- 4H-SiC (space group P63mc, no. 186), Cl_C-Sc_Si pair, 4H polytype, charge +1, spin 1/2, on the quasi-cubic site of C and the quasi-cubic site of Si, about Cs symmetry, nucleus: Si with 4 C at 1.89 to 1.90 Å and 1 Si at 2.61 Å, 2.61 Å from the atom with the most spin, mean of 2 alike: HSE (remark: the isotropic part lacks core polarization) isotropic ²⁹Si hyperfine parameter A_iso -15.5 MHz, ²⁹Si dipolar hyperfine coupling T (A∥ = a_iso + 2T) -1.77 MHz
- diamond cubic Si (space group Fd-3m), Se on Si's site next to interstitial Cl, charge 0, spin 1/2, about Cs symmetry, nucleus: Si with 1 Cl at 2.06 Å and 3 Si at 2.32 to 2.33 Å, 4.76 Å from the atom with the most spin: PBEsol on HSE06 geometries (remark: probably depends on the cell's size; sensitive to the k-mesh; the isotropic part lacks core polarization) isotropic ²⁹Si hyperfine parameter A_iso -16.3 MHz, ²⁹Si dipolar hyperfine coupling T (A∥ = a_iso + 2T) -0.92 MHz
- β-Si3N4 (space group P63/m), interstitial Ir, charge 0, spin 1/2, about C1 symmetry, nucleus: Si with 4 N at 1.72 to 1.74 Å, 3.54 Å from the atom with the most spin: r2SCAN on HSE06 geometries (remark: the isotropic part lacks core polarization) isotropic ²⁹Si hyperfine parameter A_iso 1.95 MHz, ²⁹Si dipolar hyperfine coupling T (A∥ = a_iso + 2T) -1.15 MHz
- α-quartz SiO2 (space group P3221, no. 154), C_Si-K_i pair, charge 0, spin 1/2, about C1 symmetry, nucleus: Si with 4 O at 1.59 to 1.64 Å, 2.74 Å from the atom with the most spin: DD-PBE0 on HSE06 geometries (remark: the isotropic part lacks core polarization) isotropic ²⁹Si hyperfine parameter A_iso -9.61 MHz, ²⁹Si dipolar hyperfine coupling T (A∥ = a_iso + 2T) -1.60 MHz
- N2 O1 Si2 (space group Cmc21, no. 36), Al_Si-B_Si pair, charge -1, spin 1/2, about C1 symmetry, nucleus: Si with 1 O at 1.61 Å and 3 N at 1.74 Å, 4.0 Å from the atom with the most spin: r2SCAN on HSE06 geometries (remark: the isotropic part lacks core polarization) isotropic ²⁹Si hyperfine parameter A_iso -4.93 MHz, ²⁹Si dipolar hyperfine coupling T (A∥ = a_iso + 2T) -0.95 MHz
- zircon-type HfSiO4, Al_Si-Si_Hf pair, charge 0, spin 1/2, about C1 symmetry, nucleus: Si with 6 O at 1.78 to 1.93 Å and 1 Si at 2.62 Å, part of the defect, 1.78 Å from the atom with the most spin: HSE (remark: a lower, rearranged state exists; the isotropic part lacks core polarization) isotropic ²⁹Si hyperfine parameter A_iso 20.5 MHz, ²⁹Si dipolar hyperfine coupling T (A∥ = a_iso + 2T) -0.41 MHz